Computed values

| formula | space group | case | theory | remark | principal ¹⁷⁷Hf hyperfine value (smallest in size) [MHz] | principal ¹⁷⁷Hf hyperfine value (middle in size) [MHz] | principal ¹⁷⁷Hf hyperfine value (largest in size) [MHz] |
|---|---|---|---|---|---|---|---|
| monoclinic HfO2 | P21/c | C on O's site next to Sr on Hf's site, charge -1, spin 1/2, on the O site with 3 Hf at a mean 2.08 Å, about C1 symmetry, nucleus: Hf with 7 O at 2.05 to 2.21 Å, 3.04 Å from the atom with the most spin | hybrid DFT (HSE06) | the isotropic part lacks core polarization | 7.35 | 7.66 | 10.1 |
| theta-aluminum oxide | C2/m | defect pair of fluorine substituting for oxygen and hafnium substituting for aluminum, charge -1, spin 1/2, on the O site with 3 Al at a mean 1.83 Å and the Al site with 6 O at a mean 1.93 Å, about C1 symmetry, nucleus: Hf with 5 O at 2.07 to 2.38 Å and 1 F at 2.20 Å, part of the defect and with the most spin | hybrid DFT (HSE06) | hardly checked against measurements for such a metal; the orbital term is left out, and may be large; the isotropic part lacks core polarization | -1.22 | 32.0 | 55.5 |
| HfSiO4 | I41/amd | Al on Si's site next to a vacancy of O, charge 0, spin 1/2, about Cs symmetry, nucleus: Hf with 8 O at 2.11 to 2.28 Å, 3.63 Å from the atom with the most spin | hybrid DFT (HSE06) | the isotropic part lacks core polarization | 21.9 | 21.9 | 26.1 |
| ordered Hf0.5Zr0.5O2 | Pc | defect pair of fluorine substituting for oxygen and fluorine substituting for oxygen, polar orthorhombic phase, Hf and Zr in alternate (001) planes, charge -1, spin 1/2, on the O site with 1 Hf and 2 Zr at a mean 2.11 Å and the O site with 1 Hf and 2 Zr at a mean 2.11 Å, about C1 symmetry, nucleus: Hf with 7 O at 2.04 to 2.26 Å, 5.79 Å from the atom with the most spin | hybrid DFT (HSE06) | hardly checked against measurements for such a metal; this charge is never the stable one; the isotropic part lacks core polarization | 17.2 | 17.6 | 18.9 |